First-principles data

Crystal	Symmetry	Case	Functional	non-dissociative NH3 adsorption energy with the RPBE functional [eV]
CoTiSi	Pnma	(101) facet	RPBE	-0.91
ScCoSn	Pnma	(101) surface	RPBE	-0.80
In3Zr3Hf2	Immm	(001) facet	RPBE	-0.80
V2TiN	P4/nmm	(001) facet	RPBE	-0.35